According to DFT (PBEsol), In₂Ti₂O₇ (C2/m, no. 12) (-3% biaxial strain parallel to (001)) has a lowest q = 0 optical phonon frequency ν_opt (minus sign if imaginary) of 82.65 cm-1.

According to DFT (r2SCAN), ordered BaS₀.₂Se₀.₈ (Immm, no. 71) ([010] axis strained by +2.4%, remaining dimensions unchanged) has a lowest q = 0 optical phonon frequency ν_opt (minus sign if imaginary) of 49.28 cm-1, a direction-averaged optical dielectric constant of 4.629 and a long-wavelength refractive index n∞ averaged over polarisation directions of 2.152.

According to SevenNet-0 (machine-learned potential), Hf₄BN (Cmmm, no. 65) has a lowest q = 0 optical phonon frequency ν_opt (minus sign if imaginary) of -31.34 cm-1.

At the PET-MAD-S 1.6 (machine-learned potential) level, SrAg₂Al₃ (P6/mmm, no. 191) (fixed SrPd₂Al₃ cell) shows a lowest q = 0 optical phonon frequency ν_opt (minus sign if imaginary) of 108.2 cm-1.

According to optPBE-vdW, ordered GaTe₀.₇₅Se₀.₂₅ (P3m1, no. 156) has a lowest q = 0 optical phonon frequency ν_opt (minus sign if imaginary) of 13.19 cm-1.

According to DFT (r2SCAN), MgZn₄Se₂Te₃ (R3m, no. 160) has a lowest q = 0 optical phonon frequency ν_opt (minus sign if imaginary) of 29.32 cm-1.

According to DFT (PBEsol), Nb2MoO8 (P1) (+2.4% biaxial strain in the (001) plane) has a lowest q = 0 optical phonon frequency ν_opt (minus sign if imaginary) of 61.53 cm-1, a direction-averaged optical dielectric constant of 5.080 and a long-wavelength refractive index n∞ averaged over polarisation directions of 2.254.

According to PET-OMAD-S (machine-learned potential), Rb2AuH5 (I4mm) has a lowest q = 0 optical phonon frequency ν_opt (minus sign if imaginary) of 58.84 cm-1.

At the PBEsol+U level, Mg₂TiSe₄ (Fd3̄m, no. 227) (under 1.5 GPa) shows a lowest q = 0 optical phonon frequency ν_opt (minus sign if imaginary) of 59.87 cm-1.

At the hybrid DFT (HSE06) level, CuInAl₃GaO₈ (R3m, no. 160) (-1% biaxial strain parallel to (0001)) shows a lowest q = 0 optical phonon frequency ν_opt (minus sign if imaginary) of 110.8 cm-1.

At the DFT (PBEsol) level, ZrMo₂SiC₄ (P3m1, no. 156) (+1% biaxial strain parallel to (101̄0)) shows a lowest q = 0 optical phonon frequency ν_opt (minus sign if imaginary) of 82.15 cm-1.

According to optB88-vdW, niobium monosulfide (NbS) (P6̄m2, no. 187) has a lowest q = 0 optical phonon frequency ν_opt (minus sign if imaginary) of 341.8 cm-1.